* rhombohedral BiAlO3 in R3c, Ag substituting for Al, 1 in 8: r²SCAN+rVV10 calculated largest energy gap near the Fermi level 2.108 eV, calculated energy gap between occupied and unoccupied states 1.006 eV
* monoclinic Cd3Mg3S5Se in Pm, No. 6, neutral cadmium vacancy (next to 3 S and 1 Se), 24-atom supercell: LDA calculated largest energy gap near the Fermi level 1.555 eV, calculated energy gap between occupied and unoccupied states 0.000 eV
* trigonal ZnCd4MgTe6 in P3m1, No. 156, thallium incorporated on the cadmium sublattice (site 3 of 4), 1/12 substitution: r²SCANh (remark: doubtful) calculated largest energy gap near the Fermi level 0.662 eV, total spin magnetic moment of the cell 0.997 Bohr magnetons
* orthorhombic HfBaS3 in Cmmm, No. 65, selenium incorporated on the sulfur sublattice (6-fold site), 1/18 substitution: HSE06 calculated largest energy gap near the Fermi level 1.631 eV, calculated energy gap between occupied and unoccupied states 1.631 eV
* rhombohedral TiSiC2 in R3m, No. 160, vanadium incorporated on the titanium sublattice (site 2 of 2), 1/8 substitution: HSE06 calculated largest energy gap near the Fermi level 1.236 eV, calculated energy gap between occupied and unoccupied states 0.000 eV, total spin magnetic moment of the cell 1 Bohr magnetons, maximum local spin moment 0.080 Bohr magnetons
* 1T-TiS2 in P-3m1, No. 164, molybdenum incorporated on the titanium sublattice, 1/9 substitution: HISS calculated largest energy gap near the Fermi level 0.567 eV, calculated energy gap between occupied and unoccupied states 0.000 eV, total spin magnetic moment of the cell 2 Bohr magnetons, maximum local spin moment 1.690 Bohr magnetons; vs measured: undoped TiS2 (C6 (CdI2 type), P-3m1): optical gap 0.7 eV (298 K, near-stoichiometric, slightly Ti-rich)
* monoclinic AlInSe3 in Cc, No. 9: HSE06+D3(BJ) calculated largest energy gap near the Fermi level 2.052 eV, calculated energy gap between occupied and unoccupied states 2.052 eV
* pseudowollastonite-type SrSiO3, nickel incorporated on the silicon sublattice (site 2 of 2), 1/6 substitution: HSE06 calculated largest energy gap near the Fermi level 2.561 eV, calculated energy gap between occupied and unoccupied states 2.346 eV, total spin magnetic moment of the cell 4 Bohr magnetons, maximum local spin moment 2.111 Bohr magnetons